Calculated properties

Compound, Case, Functional, Remark, Result
near-interface N_O in an a-HfO2/a-InGa3Zn2O8 stack, "5.5 Å into the amorphous HfO2 from interface 1, at a site bonded to 4 Hf", hybrid DFT (HSE06), one site in one model; includes a wider rearrangement of the stack; not converged with the cell's size; this method missed its lab check; includes rebonding, "1D configuration coordinate offset ΔQ, charge states +4/+2 14.1 amu^½ Å"
"AlN(0001), with three F for every four top Al atoms", "C atom (bonded to 3 H and N; C-N 1.50 Å) of intact adsorbed HNMe2, coverage 1.00 per nm²", r2SCAN+rVV10, the slab has an unscreened polarization field; a bond of the surface opens, min. C-H bond distance 1.08 Å; maximum bond distance r_max(C–H) 1.09 Å; vertical position with respect to the top non-H surface atom prior to adsorption 1.3 Å
co-substituted antipolar Pbca-Hf0.5Zr0.5O2 with Sc at a cation fraction of 3.12% and H at an anion fraction of 1.56%, "stress-free, one quasi-random Zr16Hf15ScO63H cell", r2SCAN+rVV10, not checked against measurements, computed energy gap (counting any defect levels) 4.48 eV
fluorinated m-HfO2(-111) slab with F coverage of 18.3 nm⁻², "one impact of a neutral 50 eV Kr atom, incident along the normal, on a line that passes 1.14 Å from F 1.0 Å above the top and 1.30 Å from Hf 0.5 Å below the top, slab at 0 K", r2SCAN molecular dynamics, "not checked against measurements; one trajectory, not a mean", kinetic energy retained by the reflected krypton 3.49 eV; retained energy fraction of reflected Kr 7.0 %; exit angle of the scattered Kr from the surface normal 12 °; θ_scat of reflected Kr (measured from the incident direction) 168 °
"strontium-doped HfO2 in the polar Pca2_1 phase, Sr on 3.12% of cation sites with compensating V_O on 1.56% of O sites", "(001) film at +2% biaxial strain, one quasi-random Hf31SrO63 cell, lowest unconstrained path found for polarization reversal in 32 formula units", DFT (LDA), not checked against measurements; the path passes a structure below both polar states; its saddle is one of uniform reversal, "energy barrier to polarisation reversal, ΔEb 25.4 meV per formula unit"
interstitially incorporated Mo in amorphous Zr2Al2O7, mean over cells' lowest sites, r2SCAN+rVV10 on r2SCAN geometries, not checked against measurements; a learned potential made the glass, (+5/+4) CTL above the VBM 1.28 eV
Sb substituting for Ni in amorphous Ni60Nb40, mean over sites, PBEsol on r2SCAN geometries, the same calculation in r2SCAN missed its lab check; a learned potential made the glass; only 2 sites gave a value; sites were chosen for an easy hop of the host's atom, "ΔEa vs Ni self-diffusion, vacancy hop (barrier difference − binding) -0.64 eV"
reaction of OH⁻ with SiF3-CH2F in water that breaks the Si-C bond (cluster model of an as-made or post-plasma low-k film), "3 further explicit waters, etchant at 1 mol/L, associative path", DLPNO-CCSD(T)/CBS//B3LYP-D4 plus ωB97M-V/SMD solvation, this method missed its lab check; the change with temperature is unreliable, base-10 logarithm of the per-bond Eyring rate in s⁻¹ at 80 °C and an etchant concentration of 1 mol L⁻¹ -8.8